First-principles data

At the BEEF-vdW level, a Pb_Al center in LuAlO₃ (lutetium orthoaluminate) (Imma) (on 1 of 8 sublattice sites) shows a total spin moment m_s of the cell of 1 μB and a highest spin moment of any atom of 0.289 μB.
According to DFT-PBEsol, a Sr_Rb center in H₆PtRb₂ (Fm-3m) (on 1 of 16 sublattice sites) (remark: doubtful: the moment doesn't fit the electron count, so bands are partly filled on this k-mesh) has a total spin moment m_s of the cell of 0.777 μB and a highest spin moment of any atom of 0.023 μB.